DFT results

According to r²SCAN+SOC, electrons in Sr$_3$AlAs$_3$ (Cmce) has a 600 K Seebeck coefficient when doped to 1e+18 carriers per cubic centimeter of -523 μV K⁻¹, a 600 K Seebeck coefficient when doped to 1e+19 carriers per cubic centimeter of -327 μV K⁻¹, a 600 K Seebeck coefficient when doped to 1e+20 carriers per cubic centimeter of -156 μV K⁻¹ and a 600 K Seebeck coefficient when doped to 1e+21 carriers per cubic centimeter of -61 μV K⁻¹.

According to r²SCAN+SOC, electrons in MgS (P63mc) has a 600 K Seebeck coefficient when doped to 1e+18 carriers per cubic centimeter of -422 μV K⁻¹, a 600 K Seebeck coefficient when doped to 1e+19 carriers per cubic centimeter of -232 μV K⁻¹ and a 600 K Seebeck coefficient when doped to 1e+20 carriers per cubic centimeter of -89 μV K⁻¹.

According to r²SCAN+SOC, electrons in Sr$_6$Se$_5$S (C2/m) has a 600 K Seebeck coefficient when doped to 1e+18 carriers per cubic centimeter of -581 μV K⁻¹, a 600 K Seebeck coefficient when doped to 1e+19 carriers per cubic centimeter of -384 μV K⁻¹, a 600 K Seebeck coefficient when doped to 1e+20 carriers per cubic centimeter of -195 μV K⁻¹ and a 600 K Seebeck coefficient when doped to 1e+21 carriers per cubic centimeter of -55 μV K⁻¹.

According to HSE06+SOC, electrons in Ba$_3$Zn$_2$As$_4$ (C2/m) has a 600 K Seebeck coefficient when doped to 1e+18 carriers per cubic centimeter of -8 μV K⁻¹, a 600 K Seebeck coefficient when doped to 1e+19 carriers per cubic centimeter of -16 μV K⁻¹ and a 600 K Seebeck coefficient when doped to 1e+20 carriers per cubic centimeter of -70 μV K⁻¹.

At the r²SCAN+SOC level, holes in CuMg2InSe4 (Cm) (remark: The undoped crystal's own electrons and holes change the coefficient by 10 μV/K or more up to 10¹⁸ per cm³ at 300 K, up to 10¹⁹ at 600 K and up to 10²⁰ at 900 K, and the second set's often at heavier doping and lower temperature too. Those values, of which some even have their sign reversed, hang on the gap, and on giving electrons and holes the same relaxation time. r2SCAN usually makes a gap too narrow. HSE06 gives these bands a gap of 1.02 eV) shows a 600 K Seebeck coefficient when doped to 1e+18 carriers per cubic centimeter of -127 μV K⁻¹, a 600 K Seebeck coefficient when doped to 1e+19 carriers per cubic centimeter of 224 μV K⁻¹, a 600 K Seebeck coefficient when doped to 1e+20 carriers per cubic centimeter of 272 μV K⁻¹ and a 600 K Seebeck coefficient when doped to 1e+21 carriers per cubic centimeter of 104 μV K⁻¹.

According to HSE06+SOC, holes in BaAgSb (P6$_3$/mmc) has a 600 K Seebeck coefficient when doped to 1e+18 carriers per cubic centimeter of 219 μV K⁻¹, a 600 K Seebeck coefficient when doped to 1e+19 carriers per cubic centimeter of 161 μV K⁻¹ and a 600 K Seebeck coefficient when doped to 1e+20 carriers per cubic centimeter of 74 μV K⁻¹.

According to r²SCAN+SOC, holes in LaPt$_2$B (P6$_2$22) (remark: The undoped crystal's own electrons and holes change the coefficient by 10 μV/K or more up to 10²¹ per cm³ at 300 K, up to 10²¹ at 600 K and up to 10²¹ at 900 K, and the second set's often at heavier doping and lower temperature too. Those values, of which some even have their sign reversed, hang on the overlap, and on giving electrons and holes the same relaxation time. r2SCAN can close a real gap. HSE06 gives these bands no gap) has a 600 K Seebeck coefficient when doped to 1e+18 carriers per cubic centimeter of -1 μV K⁻¹, a 600 K Seebeck coefficient when doped to 1e+19 carriers per cubic centimeter of -1 μV K⁻¹, a 600 K Seebeck coefficient when doped to 1e+20 carriers per cubic centimeter of -1 μV K⁻¹ and a 600 K Seebeck coefficient when doped to 1e+21 carriers per cubic centimeter of 0 μV K⁻¹.

At the HSE06+SOC level, electrons in Hg2TeO3 (Pma2) shows a 600 K Seebeck coefficient when doped to 1e+18 carriers per cubic centimeter of -595 μV K⁻¹, a 600 K Seebeck coefficient when doped to 1e+19 carriers per cubic centimeter of -397 μV K⁻¹, a 600 K Seebeck coefficient when doped to 1e+20 carriers per cubic centimeter of -208 μV K⁻¹ and a 600 K Seebeck coefficient when doped to 1e+21 carriers per cubic centimeter of -76 μV K⁻¹.

At the r²SCAN+SOC level, electrons in Ba$_2$GaSbO (P2$_1$/m) (remark: The undoped crystal's own electrons and holes change the coefficient by 10 μV/K or more up to 10¹⁸ per cm³ at 600 K and up to 10¹⁹ at 900 K, and the second set's often at heavier doping and lower temperature too. Those values hang on the gap, and on giving electrons and holes the same relaxation time. r2SCAN usually makes a gap too narrow. HSE06 gives these bands a gap of 0.51 eV) shows a 600 K Seebeck coefficient when doped to 1e+18 carriers per cubic centimeter of -230 μV K⁻¹, a 600 K Seebeck coefficient when doped to 1e+19 carriers per cubic centimeter of -249 μV K⁻¹, a 600 K Seebeck coefficient when doped to 1e+20 carriers per cubic centimeter of -111 μV K⁻¹ and a 600 K Seebeck coefficient when doped to 1e+21 carriers per cubic centimeter of -82 μV K⁻¹.

At the HSE06+SOC level, holes in Mo$_3$Al$_8$ (C2/m) shows a 600 K Seebeck coefficient when doped to 1e+18 carriers per cubic centimeter of -152 μV K⁻¹, a 600 K Seebeck coefficient when doped to 1e+19 carriers per cubic centimeter of -48 μV K⁻¹, a 600 K Seebeck coefficient when doped to 1e+20 carriers per cubic centimeter of 241 μV K⁻¹ and a 600 K Seebeck coefficient when doped to 1e+21 carriers per cubic centimeter of 116 μV K⁻¹.

At the r²SCAN+SOC level, holes in BiGa$_2$O$_2$(AsO$_4$) (C2/c) shows a 600 K Seebeck coefficient when doped to 1e+18 carriers per cubic centimeter of 775 μV K⁻¹, a 600 K Seebeck coefficient when doped to 1e+19 carriers per cubic centimeter of 576 μV K⁻¹, a 600 K Seebeck coefficient when doped to 1e+20 carriers per cubic centimeter of 378 μV K⁻¹ and a 600 K Seebeck coefficient when doped to 1e+21 carriers per cubic centimeter of 184 μV K⁻¹.

According to HSE, electrons in PrNbO4 (C2/c) has a 600 K Seebeck coefficient when doped to 1e+18 carriers per cubic centimeter of -699 μV K⁻¹, a 600 K Seebeck coefficient when doped to 1e+19 carriers per cubic centimeter of -501 μV K⁻¹, a 600 K Seebeck coefficient when doped to 1e+20 carriers per cubic centimeter of -312 μV K⁻¹ and a 600 K Seebeck coefficient when doped to 1e+21 carriers per cubic centimeter of -153 μV K⁻¹.

According to HSE06+SOC, electrons in Na$_2$U$_2$SiO$_8$F$_2$ (I4$_1$/amd) (remark: The electrons are so heavy that they may hop rather than move in bands, which the calculation assumes) has a 600 K Seebeck coefficient when doped to 1e+18 carriers per cubic centimeter of -841 μV K⁻¹, a 600 K Seebeck coefficient when doped to 1e+19 carriers per cubic centimeter of -642 μV K⁻¹, a 600 K Seebeck coefficient when doped to 1e+20 carriers per cubic centimeter of -444 μV K⁻¹ and a 600 K Seebeck coefficient when doped to 1e+21 carriers per cubic centimeter of -243 μV K⁻¹.

According to r²SCAN+SOC, holes in CaSn4Se5 (Immm) (remark: The undoped crystal's own electrons and holes change the coefficient by 10 μV/K or more up to 10¹⁸ per cm³ at 300 K, up to 10¹⁹ at 600 K and up to 10¹⁹ at 900 K, and the second set's often at heavier doping and lower temperature too. Those values hang on the gap, and on giving electrons and holes the same relaxation time. r2SCAN usually makes a gap too narrow. HSE06 gives these bands a gap of 0.23 eV) has a 600 K Seebeck coefficient when doped to 1e+18 carriers per cubic centimeter of 78 μV K⁻¹, a 600 K Seebeck coefficient when doped to 1e+19 carriers per cubic centimeter of 174 μV K⁻¹ and a 600 K Seebeck coefficient when doped to 1e+20 carriers per cubic centimeter of 114 μV K⁻¹.

According to HSE06+SOC, holes in BaZrGe2O7 (C2) has a 600 K Seebeck coefficient when doped to 1e+18 carriers per cubic centimeter of 771 μV K⁻¹, a 600 K Seebeck coefficient when doped to 1e+19 carriers per cubic centimeter of 573 μV K⁻¹, a 600 K Seebeck coefficient when doped to 1e+20 carriers per cubic centimeter of 376 μV K⁻¹ and a 600 K Seebeck coefficient when doped to 1e+21 carriers per cubic centimeter of 189 μV K⁻¹.

At the HSE06+SOC level, electrons in sodium phosphite (Na$_2$HPO$_3$) (P2$_1$/c) shows a 600 K Seebeck coefficient when doped to 1e+18 carriers per cubic centimeter of -670 μV K⁻¹, a 600 K Seebeck coefficient when doped to 1e+19 carriers per cubic centimeter of -471 μV K⁻¹, a 600 K Seebeck coefficient when doped to 1e+20 carriers per cubic centimeter of -275 μV K⁻¹ and a 600 K Seebeck coefficient when doped to 1e+21 carriers per cubic centimeter of -91 μV K⁻¹.

According to r²SCAN+SOC, holes in CdSnSbP (Cc) (remark: The undoped crystal's own electrons and holes change the coefficient by 10 μV/K or more up to 10¹⁸ per cm³ at 600 K and up to 10¹⁹ at 900 K, and the second set's often at heavier doping and lower temperature too. Those values, of which some even have their sign reversed, hang on the gap, and on giving electrons and holes the same relaxation time. r2SCAN usually makes a gap too narrow. HSE06 gives these bands a gap of 0.56 eV) has a 600 K Seebeck coefficient when doped to 1e+18 carriers per cubic centimeter of 165 μV K⁻¹, a 600 K Seebeck coefficient when doped to 1e+19 carriers per cubic centimeter of 316 μV K⁻¹, a 600 K Seebeck coefficient when doped to 1e+20 carriers per cubic centimeter of 172 μV K⁻¹ and a 600 K Seebeck coefficient when doped to 1e+21 carriers per cubic centimeter of 73 μV K⁻¹.

At the r²SCAN+SOC level, holes in TlMo3Te3 (P63/m) (remark: The undoped crystal's own electrons and holes change the coefficient by 10 μV/K or more up to 10²⁰ per cm³ at 300 K, up to 10²⁰ at 600 K and up to 10²⁰ at 900 K, and the second set's often at heavier doping and lower temperature too. Those values, of which some even have their sign reversed, hang on the overlap, and on giving electrons and holes the same relaxation time. r2SCAN can close a real gap. HSE06 gives these bands no gap) shows a 600 K Seebeck coefficient when doped to 1e+18 carriers per cubic centimeter of 7 μV K⁻¹, a 600 K Seebeck coefficient when doped to 1e+19 carriers per cubic centimeter of 7 μV K⁻¹, a 600 K Seebeck coefficient when doped to 1e+20 carriers per cubic centimeter of 4 μV K⁻¹ and a 600 K Seebeck coefficient when doped to 1e+21 carriers per cubic centimeter of -23 μV K⁻¹.

According to r²SCAN+SOC, holes in Ba$_2$SiSe$_4$ (P2$_1$/m) has a 600 K Seebeck coefficient when doped to 1e+18 carriers per cubic centimeter of 641 μV K⁻¹, a 600 K Seebeck coefficient when doped to 1e+19 carriers per cubic centimeter of 443 μV K⁻¹, a 600 K Seebeck coefficient when doped to 1e+20 carriers per cubic centimeter of 250 μV K⁻¹ and a 600 K Seebeck coefficient when doped to 1e+21 carriers per cubic centimeter of 85 μV K⁻¹.

At the r²SCAN+SOC level, electrons in LuTa$_3$O$_9$ (P2$_1$/m) shows a 600 K Seebeck coefficient when doped to 1e+18 carriers per cubic centimeter of -696 μV K⁻¹, a 600 K Seebeck coefficient when doped to 1e+19 carriers per cubic centimeter of -498 μV K⁻¹, a 600 K Seebeck coefficient when doped to 1e+20 carriers per cubic centimeter of -303 μV K⁻¹ and a 600 K Seebeck coefficient when doped to 1e+21 carriers per cubic centimeter of -125 μV K⁻¹.

According to HSE06+SOC, electrons in Mg5TeSe4 (I-4m2) has a 600 K Seebeck coefficient when doped to 1e+18 carriers per cubic centimeter of -387 μV K⁻¹, a 600 K Seebeck coefficient when doped to 1e+19 carriers per cubic centimeter of -198 μV K⁻¹ and a 600 K Seebeck coefficient when doped to 1e+20 carriers per cubic centimeter of -61 μV K⁻¹.

According to HSE06+SOC, electrons in rutile platinum dioxide (P4$_2$/mnm) has a 600 K Seebeck coefficient when doped to 1e+18 carriers per cubic centimeter of -460 μV K⁻¹, a 600 K Seebeck coefficient when doped to 1e+19 carriers per cubic centimeter of -268 μV K⁻¹, a 600 K Seebeck coefficient when doped to 1e+20 carriers per cubic centimeter of -126 μV K⁻¹ and a 600 K Seebeck coefficient when doped to 1e+21 carriers per cubic centimeter of -120 μV K⁻¹.

At the r²SCAN+SOC level, holes in AlF3 (Cmcm) (remark: The holes are so heavy that they may hop rather than move in bands, which the calculation assumes) shows a 600 K Seebeck coefficient when doped to 1e+18 carriers per cubic centimeter of 821 μV K⁻¹, a 600 K Seebeck coefficient when doped to 1e+19 carriers per cubic centimeter of 623 μV K⁻¹, a 600 K Seebeck coefficient when doped to 1e+20 carriers per cubic centimeter of 425 μV K⁻¹ and a 600 K Seebeck coefficient when doped to 1e+21 carriers per cubic centimeter of 231 μV K⁻¹.

According to HSE06+SOC, holes in K$_4$CdBr$_6$ (R$\bar{3}$c) (remark: The holes are so heavy that they may hop rather than move in bands, which the calculation assumes) has a 600 K Seebeck coefficient when doped to 1e+18 carriers per cubic centimeter of 783 μV K⁻¹, a 600 K Seebeck coefficient when doped to 1e+19 carriers per cubic centimeter of 585 μV K⁻¹, a 600 K Seebeck coefficient when doped to 1e+20 carriers per cubic centimeter of 387 μV K⁻¹ and a 600 K Seebeck coefficient when doped to 1e+21 carriers per cubic centimeter of 189 μV K⁻¹.

At the HSE06+SOC level, electrons in Ca$_6$TeSe$_5$ (C2/m) shows a 600 K Seebeck coefficient when doped to 1e+18 carriers per cubic centimeter of -576 μV K⁻¹, a 600 K Seebeck coefficient when doped to 1e+19 carriers per cubic centimeter of -379 μV K⁻¹, a 600 K Seebeck coefficient when doped to 1e+20 carriers per cubic centimeter of -190 μV K⁻¹ and a 600 K Seebeck coefficient when doped to 1e+21 carriers per cubic centimeter of -53 μV K⁻¹.

According to HSE, holes in Ba$_2$TbNbO$_6$ (I4/m) has a 600 K Seebeck coefficient when doped to 1e+18 carriers per cubic centimeter of 836 μV K⁻¹, a 600 K Seebeck coefficient when doped to 1e+19 carriers per cubic centimeter of 638 μV K⁻¹, a 600 K Seebeck coefficient when doped to 1e+20 carriers per cubic centimeter of 439 μV K⁻¹ and a 600 K Seebeck coefficient when doped to 1e+21 carriers per cubic centimeter of 241 μV K⁻¹.

According to r²SCAN+SOC, electrons in SmMgGa (P$\bar{6}$2m) (remark: The undoped crystal's own electrons and holes change the coefficient by 10 μV/K or more up to 10²¹ per cm³ at 300 K, up to 10²¹ at 600 K and up to 10²¹ at 900 K, and the second set's often at heavier doping and lower temperature too. Those values hang on the overlap, and on giving electrons and holes the same relaxation time. r2SCAN can close a real gap. In the DFT code and without spin-orbit coupling, HSE06 gives these bands no gap) has a 600 K Seebeck coefficient when doped to 1e+18 carriers per cubic centimeter of -37 μV K⁻¹, a 600 K Seebeck coefficient when doped to 1e+19 carriers per cubic centimeter of -38 μV K⁻¹, a 600 K Seebeck coefficient when doped to 1e+20 carriers per cubic centimeter of -44 μV K⁻¹ and a 600 K Seebeck coefficient when doped to 1e+21 carriers per cubic centimeter of -61 μV K⁻¹.

According to HSE06+SOC, electrons in CdSbP (C2) has a 600 K Seebeck coefficient when doped to 1e+18 carriers per cubic centimeter of -456 μV K⁻¹, a 600 K Seebeck coefficient when doped to 1e+19 carriers per cubic centimeter of -266 μV K⁻¹ and a 600 K Seebeck coefficient when doped to 1e+20 carriers per cubic centimeter of -114 μV K⁻¹.

At the r²SCAN+SOC level, holes in brenkite (Ca$_2$(CO$_3$)F$_2$) (remark: The holes are so heavy that they may hop rather than move in bands, which the calculation assumes) shows a 600 K Seebeck coefficient when doped to 1e+18 carriers per cubic centimeter of 865 μV K⁻¹, a 600 K Seebeck coefficient when doped to 1e+19 carriers per cubic centimeter of 666 μV K⁻¹, a 600 K Seebeck coefficient when doped to 1e+20 carriers per cubic centimeter of 468 μV K⁻¹ and a 600 K Seebeck coefficient when doped to 1e+21 carriers per cubic centimeter of 266 μV K⁻¹.

According to r²SCAN+SOC, holes in CuInMo$_2$O$_8$ (C2/c) (remark: The undoped crystal's own electrons and holes change the coefficient by 10 μV/K or more up to 10¹⁹ per cm³ at 600 K and up to 10²⁰ at 900 K, and the second set's often at heavier doping and lower temperature too. Those values, of which some even have their sign reversed, hang on the gap, and on giving electrons and holes the same relaxation time. r2SCAN usually makes a gap too narrow. HSE06 gives these bands a gap of 1.18 eV) has a 600 K Seebeck coefficient when doped to 1e+18 carriers per cubic centimeter of -116 μV K⁻¹, a 600 K Seebeck coefficient when doped to 1e+19 carriers per cubic centimeter of 307 μV K⁻¹, a 600 K Seebeck coefficient when doped to 1e+20 carriers per cubic centimeter of 348 μV K⁻¹ and a 600 K Seebeck coefficient when doped to 1e+21 carriers per cubic centimeter of 157 μV K⁻¹.

According to HSE06+SOC, electrons in lead diselenide (PbSe$_2$) (I4/mcm) has a 600 K Seebeck coefficient when doped to 1e+18 carriers per cubic centimeter of -54 μV K⁻¹, a 600 K Seebeck coefficient when doped to 1e+19 carriers per cubic centimeter of -79 μV K⁻¹ and a 600 K Seebeck coefficient when doped to 1e+20 carriers per cubic centimeter of -84 μV K⁻¹.

According to HSE06+SOC, electrons in WMoS4 (P-6m2) has a 600 K Seebeck coefficient when doped to 1e+18 carriers per cubic centimeter of -636 μV K⁻¹, a 600 K Seebeck coefficient when doped to 1e+19 carriers per cubic centimeter of -439 μV K⁻¹, a 600 K Seebeck coefficient when doped to 1e+20 carriers per cubic centimeter of -249 μV K⁻¹ and a 600 K Seebeck coefficient when doped to 1e+21 carriers per cubic centimeter of -111 μV K⁻¹.